When a complex of a zirconium-on-aluminum substitution and a silicon-on-aluminum substitution in α-aluminum oxide (R3̄c) (charge +1, spin 1/2, about C1 symmetry) is calculated with DD-PBE0 on HSE06 geometries (remark: this charge is never the stable one), the total net spin on aluminum atoms is 0.04 electrons, the total net spin on oxygen atoms is 0.26 electrons, the total net spin on silicon atoms is 0.01 electrons and the total net spin on zirconium atoms is 0.69 electrons. When a complex of a silicon-on-aluminum substitution and an oxygen-on-nitrogen substitution in wurtzite aluminum nitride (charge +1, spin 1/2, about Cs symmetry) is calculated with DD-PBE0 on HSE06 geometries (remark: this charge is never the stable one), the total net spin on aluminum atoms is 0.09 electrons, the total net spin on nitrogen atoms is 0.25 electrons, the total net spin on oxygen atoms is 0.16 electrons and the total net spin on silicon atoms is 0.50 electrons. When a complex of a nitrogen-on-oxygen substitution and an aluminum-on-hafnium substitution in hafnia (Pca2₁) (charge -1, spin 1/2, on the O site with 3 Hf at a mean 2.10 Å, about C1 symmetry) is calculated with DD-PBE0 on HSE06 geometries (remark: the electron may be partly the host's own), the total net spin on aluminum atoms is 0.00 electrons, the total net spin on hafnium atoms is -0.01 electrons, the total net spin on nitrogen atoms is 0.86 electrons and the total net spin on oxygen atoms is 0.15 electrons. We ran DFT-HSE06 on Al on Ge's site next to Ga on Ge's site in rutile GeO2 (P42/mnm) (charge 0, spin 1, about Cs symmetry) and found that its total net spin on aluminum atoms is -0.01 electrons, its total net spin on gallium atoms is -0.01 electrons, its total net spin on germanium atoms is -0.03 electrons and its total net spin on oxygen atoms is 2.05 electrons. We ran DFT-HSE06 on a complex of a carbon-on-oxygen substitution and an aluminum-on-zirconium substitution in ordered Hf₀.₅Zr₀.₅O₂ (Pc) (polar orthorhombic phase, Hf and Zr in alternate (001) planes, charge 0, spin 1/2, on the O site with 1 Hf and 2 Zr at a mean 2.11 Å, about C1 symmetry) and found that its total net spin on aluminum atoms is 0.01 electrons, its total net spin on carbon atoms is 0.76 electrons, its total net spin on hafnium atoms is 0.01 electrons, its total net spin on oxygen atoms is 0.20 electrons and its total net spin on zirconium atoms is 0.02 electrons. When a complex of a nitrogen-on-oxygen substitution and an aluminum-on-silicon substitution in zircon-type hafnium silicate (charge +3, spin 1/2, about C1 symmetry) is calculated with PBEsol on HSE06 geometries, the total net spin on aluminum atoms is 0.00 electrons, the total net spin on hafnium atoms is 0.04 electrons, the total net spin on nitrogen atoms is 0.67 electrons, the total net spin on oxygen atoms is 0.29 electrons and the total net spin on silicon atoms is 0.00 electrons.